Relaxed structures from a DFT study of S substituting for Al at the coincidence interface of Al-terminated θ-CuAl2(001) with Ta-terminated WC-type TaN(0001)

They can include metastable forms and reference structures, such as a clean host or a free molecule. Learned potentials proposed many of the starting structures, and made any amorphous part.

A slab (Al61Cu31N45STa60), relaxed in r2SCAN with the first 48 atoms held:
198
Lattice="6.0007 6.0007 0 -12.0015 6.0007 0 0 0 35.52" pbc="T T F"
N 1.68 2.054 13.746
N -9.531 5.256 13.701
N -1.928 5.659 13.749
N 5.671 6.046 13.747
N -4.745 6.469 13.737
N -7.523 7.259 13.728
N -5.535 9.249 13.729
N -1.137 2.862 13.8
N -3.934 3.651 13.75
N 3.668 4.057 13.757
N -6.737 4.447 13.77
N 0.883 4.844 13.791
N 2.879 6.842 13.792
N 0.071 7.654 13.776
N -2.721 8.462 13.771
Ta -2.366 4.076 15.233
Ta -5.137 4.861 15.187
Ta -7.973 5.676 15.172
Ta -0.339 6.023 15.22
Ta -10.721 6.429 15.155
Ta -3.154 6.846 15.186
Ta 1.687 8.048 15.224
Ta -8.712 8.436 15.191
Ta -3.969 9.682 15.174
Ta -6.727 10.421 15.196
Ta -1.525 1.22 15.271
Ta 0.488 3.234 15.269
Ta 2.478 5.23 15.32
Ta -5.948 7.657 15.251
Ta -1.124 8.832 15.311
Cu -6.841 4.748 17.242
Cu -3.059 8.53 17.239
Cu -9.945 7.494 17.337
Cu -5.804 11.642 17.342
Cu -2.603 2.602 17.419
Cu -0.912 4.29 17.423
Al -4.739 3.614 17.632
Al -9.335 5.018 17.601
Al -1.927 6.425 17.613
Al -4.758 6.456 17.589
Al 0.818 6.852 17.598
Al -8.035 9.699 17.561
Al -7.471 7.071 17.698
Al -5.394 9.16 17.7
Al -0.283 1.967 17.804
Al 1.44 4.119 17.8
Al 3.557 6.237 17.795
Al -1.16 8.836 18.72
Ta -1.534 1.257 6.513
Ta 0.467 3.257 6.513
Ta -2.331 4.054 6.514
Ta -5.13 4.853 6.507
Ta 2.467 5.257 6.514
Ta -7.932 5.655 6.5
Ta -0.331 6.055 6.515
Ta -10.735 6.457 6.503
Ta -3.13 6.854 6.507
Ta -5.932 7.655 6.5
Ta 1.669 8.055 6.515
Ta -8.734 8.458 6.504
Ta -1.129 8.854 6.508
Ta -3.931 9.655 6.5
Ta -6.734 10.458 6.504
N 1.665 2.059 7.98
N -1.133 2.856 7.989
N -3.932 3.654 7.987
N 3.665 4.059 7.981
N -6.732 4.454 7.979
N 0.868 4.856 7.99
N -9.534 5.257 7.973
N -1.931 5.655 7.987
N 5.665 6.059 7.98
N -4.732 6.455 7.978
N 2.868 6.856 7.99
N -7.534 7.257 7.973
N 0.069 7.655 7.988
N -2.731 8.455 7.979
N -5.534 9.258 7.973
Ta -1.528 1.251 9.416
Ta 0.472 3.252 9.415
Ta -2.326 4.05 9.414
Ta -5.126 4.849 9.405
Ta 2.473 5.251 9.417
Ta -7.927 5.65 9.396
Ta -0.326 6.05 9.416
Ta -10.729 6.452 9.399
Ta -3.126 6.85 9.405
Ta -5.927 7.651 9.397
Ta 1.674 8.05 9.416
Ta -8.729 8.452 9.401
Ta -1.125 8.849 9.409
Ta -3.927 9.65 9.396
Ta -6.729 10.452 9.401
N -9.531 5.253 10.846
N 1.668 2.058 10.859
N -1.13 2.853 10.878
N -3.93 3.651 10.87
N 3.667 4.057 10.863
N -6.73 4.449 10.861
N 0.871 4.853 10.88
N -1.928 5.653 10.87
N 5.666 6.056 10.86
N -4.731 6.454 10.858
N 2.871 6.853 10.88
N -7.53 7.255 10.851
N 0.07 7.653 10.875
N -2.726 8.454 10.861
N -5.531 9.254 10.851
Ta -1.529 1.252 12.337
Ta 0.471 3.251 12.336
Ta -2.327 4.05 12.325
Ta -5.129 4.849 12.31
Ta 2.473 5.251 12.34
Ta -7.926 5.649 12.295
Ta -0.324 6.051 12.329
Ta -10.731 6.453 12.293
Ta -3.126 6.852 12.31
Ta -5.928 7.652 12.303
Ta 1.672 8.048 12.329
Ta -8.728 8.453 12.305
Ta -1.126 8.85 12.333
Ta -3.925 9.65 12.295
Ta -6.73 10.452 12.306
Cu -9.152 8.397 19.307
Cu -6.744 10.845 19.295
Cu -3.777 1.995 19.36
Cu -0.306 5.446 19.377
Cu -3.563 7.977 19.444
Cu -6.318 5.248 19.459
Al -2.299 3.981 19.843
Al -10.642 6.312 19.853
Al -1.524 1.184 20.371
Al 0.506 3.189 20.398
Al -7.409 7.184 20.646
Al -5.476 9.14 20.61
Al -2.692 10.324 20.613
Al 3.348 4.315 20.65
Al -4.228 5.922 20.683
Al -5.527 3.134 20.751
Al 1.531 6.164 20.766
Al -1.482 7.19 20.753
Cu -9.548 8.074 21.612
Cu -6.443 11.237 21.595
Cu -3.465 2.225 21.767
Cu -6.501 5.163 21.837
Cu -0.524 5.163 21.775
Cu -3.522 8.146 21.832
Al 0.392 1.278 22.764
Al -7.488 9.133 22.763
Al 1.537 4.188 22.889
Al -4.381 4.253 22.92
Al -8.62 6.043 22.922
Al 3.445 6.206 22.899
Al -1.47 3.198 22.963
Al -2.501 6.143 23.042
Al -5.579 7.226 22.985
Al 0.47 7.244 23.044
Al -1.533 9.112 22.97
Al -4.522 10.148 23.04
Cu -9.537 8.137 24.014
Cu -6.56 11.256 23.958
Cu -6.415 5.093 24.225
Cu -3.535 2.28 24.255
Cu -0.388 5.239 24.262
Cu -3.597 8.148 24.322
Cu -6.082 8.962 24.831
Al 0.562 3.077 25.239
Al 3.51 4.102 25.157
Al -10.583 6.208 25.16
Al -2.627 10.267 25.234
Al -1.436 1.213 25.285
Al 1.757 6.142 25.34
Al -7.694 7.006 25.28
Al -0.259 8.492 25.431
Cu -1.957 3.858 25.459
Al -4.351 4.401 25.613
Al -2.382 6.506 25.709
Al -5.118 7.02 26.053
Cu -6.436 11.059 26.343
Cu -6.617 5.013 26.637
Cu -9.485 8.016 26.61
Cu -3.259 2.253 26.807
Cu -4.567 9.495 26.772
Al -0.303 5.209 26.852
Al -7.066 8.949 27.316
Al 2.121 4.216 27.499
Al -0.83 2.764 27.597
Al -10.677 6.049 27.823
Al 4.03 6.18 27.807
Al -2.807 4.778 27.902
Al -5.227 3.376 28.041
Al -1.137 7.475 27.975
Al -2.511 10.033 27.957
Al -8 6.647 28.113
Al 1.405 6.739 28.094
Al -3.706 7.623 28.27
Al -5.517 5.87 28.804
S -0.302 1.169 29.173

A slab (Al61Cu31N45STa60), relaxed in r2SCAN with the first 48 atoms held:
198
Lattice="6.0007 6.0007 0 -12.0015 6.0007 0 0 0 35.52" pbc="T T F"
N 1.68 2.054 13.746
N -9.531 5.256 13.701
N -1.928 5.659 13.749
N 5.671 6.046 13.747
N -4.745 6.469 13.737
N -7.523 7.259 13.728
N -5.535 9.249 13.729
N -1.137 2.862 13.8
N -3.934 3.651 13.75
N 3.668 4.057 13.757
N -6.737 4.447 13.77
N 0.883 4.844 13.791
N 2.879 6.842 13.792
N 0.071 7.654 13.776
N -2.721 8.462 13.771
Ta -2.366 4.076 15.233
Ta -5.137 4.861 15.187
Ta -7.973 5.676 15.172
Ta -0.339 6.023 15.22
Ta -10.721 6.429 15.155
Ta -3.154 6.846 15.186
Ta 1.687 8.048 15.224
Ta -8.712 8.436 15.191
Ta -3.969 9.682 15.174
Ta -6.727 10.421 15.196
Ta -1.525 1.22 15.271
Ta 0.488 3.234 15.269
Ta 2.478 5.23 15.32
Ta -5.948 7.657 15.251
Ta -1.124 8.832 15.311
Cu -6.841 4.748 17.242
Cu -3.059 8.53 17.239
Cu -9.945 7.494 17.337
Cu -5.804 11.642 17.342
Cu -2.603 2.602 17.419
Cu -0.912 4.29 17.423
Al -4.739 3.614 17.632
Al -9.335 5.018 17.601
Al -1.927 6.425 17.613
Al -4.758 6.456 17.589
Al 0.818 6.852 17.598
Al -8.035 9.699 17.561
Al -7.471 7.071 17.698
Al -5.394 9.16 17.7
Al -0.283 1.967 17.804
Al 1.44 4.119 17.8
Al 3.557 6.237 17.795
Al -1.16 8.836 18.72
S -1.97 5.701 4.72
Ta -1.532 1.251 6.523
Ta 0.484 3.24 6.523
Ta -2.338 4.011 6.491
Ta -5.145 4.844 6.512
Ta 2.473 5.256 6.524
Ta -7.929 5.652 6.497
Ta -0.286 6.062 6.492
Ta -10.739 6.457 6.503
Ta -3.171 6.895 6.484
Ta -5.942 7.665 6.506
Ta 1.68 8.045 6.528
Ta -8.734 8.462 6.504
Ta -1.12 8.868 6.513
Ta -3.941 9.666 6.506
Ta -6.739 10.462 6.506
N -1.933 5.656 7.942
N 1.663 2.061 7.98
N -1.128 2.849 7.993
N -3.933 3.651 7.99
N 3.667 4.057 7.987
N -6.728 4.45 7.974
N 0.875 4.851 7.994
N -9.536 5.261 7.974
N 5.667 6.057 7.986
N -4.741 6.457 7.979
N 2.871 6.853 7.999
N -7.539 7.258 7.975
N 0.072 7.657 7.991
N -2.733 8.464 7.98
N -5.538 9.261 7.977
Ta -1.528 1.251 9.422
Ta 0.471 3.253 9.417
Ta -2.326 4.052 9.404
Ta -5.124 4.849 9.404
Ta 2.473 5.251 9.423
Ta -7.927 5.65 9.396
Ta -0.328 6.05 9.405
Ta -10.729 6.452 9.401
Ta -3.126 6.851 9.396
Ta -5.928 7.651 9.4
Ta 1.675 8.048 9.422
Ta -8.729 8.452 9.403
Ta -1.125 8.847 9.408
Ta -3.927 9.651 9.399
Ta -6.729 10.452 9.405
N -9.53 5.254 10.847
N 1.667 2.059 10.861
N -1.131 2.855 10.879
N -3.929 3.652 10.868
N 3.667 4.056 10.866
N -6.729 4.448 10.86
N 0.869 4.854 10.88
N -1.929 5.653 10.862
N 5.666 6.056 10.862
N -4.73 6.454 10.856
N 2.871 6.852 10.885
N -7.531 7.254 10.852
N 0.069 7.652 10.873
N -2.726 8.452 10.86
N -5.532 9.254 10.854
Ta -1.529 1.253 12.339
Ta 0.471 3.252 12.337
Ta -2.327 4.05 12.322
Ta -5.128 4.849 12.31
Ta 2.472 5.251 12.341
Ta -7.926 5.648 12.295
Ta -0.325 6.051 12.326
Ta -10.73 6.454 12.295
Ta -3.125 6.852 12.307
Ta -5.928 7.651 12.303
Ta 1.672 8.048 12.33
Ta -8.728 8.453 12.306
Ta -1.126 8.85 12.332
Ta -3.925 9.649 12.296
Ta -6.73 10.452 12.307
Cu -3.781 1.98 19.348
Cu -9.141 8.395 19.308
Cu -6.733 10.843 19.3
Cu -0.335 5.454 19.369
Cu -6.317 5.256 19.459
Cu -3.552 7.989 19.458
Al -2.279 3.94 19.872
Al -10.623 6.296 19.872
Al -1.51 1.151 20.369
Al 0.523 3.18 20.388
Al -5.464 9.153 20.633
Al -2.68 10.329 20.616
Al -5.528 3.14 20.74
Al 3.378 4.296 20.674
Al -4.246 5.959 20.704
Al 1.529 6.127 20.733
Al -7.39 7.199 20.657
Al -1.477 7.21 20.775
Cu -9.526 8.076 21.615
Cu -6.43 11.228 21.623
Cu -3.458 2.201 21.719
Cu -0.556 5.138 21.751
Cu -6.51 5.17 21.843
Cu -3.513 8.174 21.858
Al 0.414 1.275 22.75
Al -7.452 9.132 22.808
Al 1.514 4.18 22.877
Al -4.381 4.25 22.889
Al 3.455 6.15 22.882
Al -1.469 3.17 22.952
Al -8.597 6.059 22.952
Al -5.539 7.217 23.023
Al 0.442 7.174 23.01
Al -1.501 9.111 22.992
Al -2.532 6.161 23.06
Al -4.511 10.152 23.077
Cu -9.498 8.163 24.032
Cu -6.542 11.255 24.03
Cu -3.534 2.23 24.108
Cu -6.379 5.078 24.235
Cu -0.49 5.189 24.263
Cu -3.546 8.167 24.375
Cu -6.032 8.965 24.885
Al -10.549 6.24 25.093
Al -1.461 1.203 25.24
Al 0.565 3.1 25.174
Al 3.592 4.091 25.235
Al -8.562 4.289 25.286
Al 1.646 5.963 25.312
Al -7.645 7.015 25.306
Al -0.157 8.469 25.428
Cu -1.932 3.687 25.571
Al -4.247 4.389 25.606
Al -2.297 6.38 25.744
Al -5.04 6.961 26.046
Cu -3.642 2.039 26.454
Cu -6.319 11.153 26.531
Cu -6.444 4.945 26.633
Cu -9.408 7.913 26.765
Cu -4.417 9.341 26.759
Al -0.45 4.838 27.15
Al -6.947 8.925 27.34
Al 0.163 1.8 27.511
Al 2.114 4.131 27.478
Al -10.163 5.642 27.666
Al 3.905 6.263 27.726
Al -1.043 7.379 27.915
Al -2.211 9.83 27.958
Al -5.089 3.257 28.102
Al 1.367 6.558 28.139
Al -2.207 3.03 28.166
Al -7.729 6.548 28.159
Al -3.588 7.517 28.24
Al -5.351 5.741 28.838
